Calculated properties

- TiTaRuAl (Pmmm, orthorhombic): HISS min. optical phonon freq. at Γ (imag. as negative) 144.5 cm-1
- 3R-tungsten disulfide, +1.5% shear, axes [1-100] and [11-20]: rev-vdW-DF2 strain energy per atom 1.195 meV per atom, shear stress 1.423 GPa
- Sr3CuAg2As3 (R32, rhombohedral), under 4 GPa: DFT-HSE06 min. optical phonon freq. at Γ (imag. as negative) 70.42 cm-1
- LaYGa2 (P4/mmm, tetragonal): LDA (VWN) calculated electronic band gap 0.00 eV
- BaAgGe (P-6m2, hexagonal): SCAN enthalpy of formation -0.47 eV/atom
- ScNi4Au (F-43m, cubic), +1.2% strain applied along the [111] axis: r²SCAN+SOC average volume per atom 12.9 Å^3/atom
- A15 V3Pd: PET-OMAD-S (machine-learned potential) v_L (polycrystal) 6.370 km/s, v_t (polycrystal) 3.330 km/s, θ_D from elastic constants 467.2 K
- Mg4CuAg (P4/mmm, tetragonal): DFT-HSE06 density of states within about 0.2 eV of the Fermi energy 0.232 states/eV per atom
- ordered MgTe0.5Se0.5 (P-4m2, tetragonal): DFT-r2SCAN compression modulus 43 GPa
- Sc4Sb3Se (Pm-3m, cubic): DFT-r2SCAN VRH Poisson's ratio 0.246, v_L (polycrystal) 5.012 km/s, v_t (polycrystal) 2.909 km/s, θ_D from elastic constants 331.5 K
- magnesium boron nitride (Mg3BN3) (P4/mmm, tetragonal): DFT-r2SCAN enthalpy of formation -0.99 eV/atom
- AlBAs2 (P-4m2, tetragonal), +1% (001) biaxial strain: DFT-r2SCAN ε_zz (z normal to the (001) plane) -0.625 %